At the HISS level, TiCoNi2Al2 (space group Cmmm) shows an electronic density of states near the Fermi level (within about 0.2 eV) of 0.325 states/eV per atom.
According to EAM (force field), the (110) surface of Pt3PdNi4 (space group P4mm) (7.6 Å film) has a specific surface energy of 2.24 J/m2.
At the DFT (r2SCAN) level, Zr6PdBi2 (space group P31m) shows an electronic density of states near the Fermi level (within about 0.4 eV) of 0.691 states/eV per atom.
At the DFT (r2SCAN) level, Co2FeGe (space group Pm-3m) shows a cell volume per atom of 11.7 A^3/atom.
At the hybrid DFT (HSE06) level, MgLa4Ru (space group F-43m) shows a theoretical HOMO-LUMO gap of 0.000 eV.
According to DFT (r2SCAN), the (10-11) surface of Na2Li2PbSb2 (space group R-3m) (8.4 Å film) has a valence band maximum below the vacuum level of 3.89 eV.
At the DFT-PBEsol level, a Nb_Ti center in TiRhCu4 (space group F-43m) (1 of 4 replaced) shows an electronic density of states near the Fermi level (within about 0.4 eV) of 0.578 states/eV per atom.
According to DFT-PBEsol, Hf2TiN (space group Immm) has a lowest zone-center optical phonon frequency (negative if imaginary) of 131.3 cm⁻¹.
At the hybrid DFT (HSE06) level, a (0 1 0)-oriented CoNiCu4 surface (space group Cm) (6.1-Å-thick slab) shows a total magnetic moment per atom of 0.47 μB per atom.
At the hybrid DFT (HSE06) level, a slab cut parallel to the (001) plane of Fe2Pt (~11 Å thick, outermost Fe replaced by Cu) shows a largest atomic spin magnetic moment of 3.398 Bohr magnetons.
At the hybrid DFT (HSE06) level, a Ge_In center (next to 1 As and 3 Sb) in In3AlAs2Sb2 (space group R3m) (1 of 12 replaced) (remark: doubtful: it includes the strain energy of another functional's geometry) shows a substitutional energy of 1.05 eV.
According to WC, a (1 0 0)-oriented CuO surface (space group I4/m) (10.3-Å-thick slab) has an electronic density of states near the Fermi level (within about 0.2 eV) of 0.584 states/eV per atom.
At the vdW-DF-C09 level, a neutral P_Fe center in hexagonal MnFeP (27-atom supercell, referenced to the pure elements) (remark: doubtful: it includes the strain energy of another functional's geometry) shows an energy of formation of 2.82 eV.
At the DFT-PBEsol level, the (110) surface of Cu2SnSSe2 (space group Cmc21) (17.6 Å film) shows a theoretical E_gap of 0.17 eV.
According to hybrid DFT (HSE06), a (1 1 0)-oriented CaAuInGa surface (space group C2/m) (8.2-Å-thick slab) has a theoretical E_gap of 0.00 eV.
According to PBEsol+DMFT, a neutral V_Cu center (6-fold site) in YCu7O12 (space group Im-3) (simulation box of 40 atoms) has a largest screened d-shell local moment in the paramagnetic phase of 0.173 Bohr magnetons and a maximum equal-time d-shell moment of 0.995 Bohr magnetons.
At the DFT-PBEsol level, the (101) surface of Nb4VGe3 (space group I4/mcm) (11.2 Å film) shows a specific surface energy of 2.22 J/m2.
According to DFT (r2SCAN), Cs substituting for Rb in Rb2PtH6 (space group Fm-3m) (1 in 16) has a substitutional energy of 0.07 eV.
At the hybrid DFT (HSE06) level, a (0 0 1)-oriented K2IrCl2Br4 surface (space group C2/m) (17.5-Å-thick slab) (remark: doubtful) shows an electron affinity of 5.65 eV.
According to mBEEF, a neutral V_La center in La2Ir4ZnGe3 (space group P-4m2) (30-atom supercell, referenced to the pure elements) (remark: doubtful: it includes the strain energy of another functional's geometry) has an energy of formation of 4.80 eV.
At the DFT (r2SCAN) level, BaSrSi (space group Pnma) shows a length of lattice vector a of 8.597 Å, a b-axis lattice constant of 5.251 Å and a cell parameter along the c axis of 9.613 Å.
At the DFT-PBEsol level, Pd substituting for Si in A15 Nb3Si (space group Pm-3n) (1 in 8) shows an electronic density of states near the Fermi level (within about 0.4 eV) of 1.015 states/eV per atom.
According to DFT-PBEsol, a neutral V_Ga center (site 2 of 2) in ZnGa4GeN6 (space group Cm) (simulation box of 36 atoms) (remark: doubtful: the moment doesn't fit the electron count, so bands are partly filled on this k-mesh) has a theoretical maximum bandgap in the neighbourhood of the Fermi energy of 0.662 eV and a theoretical HOMO-LUMO gap of 0.000 eV.
At the r²SCAN+rVV10 level, a (1 0 0)-oriented CaNi2O5 surface (space group Pmmn) (7.2-Å-thick slab) shows a total magnetic moment per atom of 0.25 μB per atom.